Calculated properties

When the reaction CH₃OH* → CH₂OH* + H* on Ru(0001) precovered with 0.6 p-cymene per nm² (1.59 nm² cell, cymene: p-cymene) is calculated with harmonic transition-state theory on RPBE//rev-vdW-DF2, the base-10 logarithm of the forward reaction rate constant in s⁻¹ at 200 °C is 4.4, the base-10 logarithm of the forward reaction rate constant in s⁻¹ at 300 °C is 5.8, the base-10 logarithm of the forward reaction rate constant in s⁻¹ at 400 °C is 6.7 and the 300 °C reverse rate constant per site at unit coverages, log10(k/s⁻¹) is 6.3.
When the reaction Rh(cod)(Cp)* → Rh(cyclo[CCH2CH2CHCHCH2CH2CH])(Cp)* + H* on Rh(211) precovered with 11.2 H per nm² (1.78 nm² cell, cod: 1,5-cyclooctadiene) is calculated with harmonic transition-state theory on optB88-vdW//rev-vdW-DF2 (remark: the same calculation in rev-vdW-DF2 missed its lab check on clean surfaces' barriers; an adsorbate's ring lies on the surface, and has nearly left its metal; the barrier may be too high, as the path starts above the reactants' lowest state; may be too fast, as any rise to the separated fragments isn't counted), the base-10 logarithm of the forward reaction rate constant in s⁻¹ at 200 °C is 0.0, the base-10 logarithm of the forward reaction rate constant in s⁻¹ at 300 °C is 2.1 and the base-10 logarithm of the forward reaction rate constant in s⁻¹ at 400 °C is 3.7.
We ran harmonic transition-state theory on rev-vdW-DF2 on the elementary step IrO(CHD)* → IrO* + CHD* over Ir(211) (chd: 1,3-cyclohexadiene) (remark: this method missed its lab check on barriers; an adsorbate's ring lies on the surface, and has nearly left its metal; DFT didn't follow the whole path) and found that its base-10 logarithm of the forward reaction rate constant in s⁻¹ at 200 °C is 12.0, its base-10 logarithm of the forward reaction rate constant in s⁻¹ at 300 °C is 12.1 and its base-10 logarithm of the forward reaction rate constant in s⁻¹ at 400 °C is 12.2.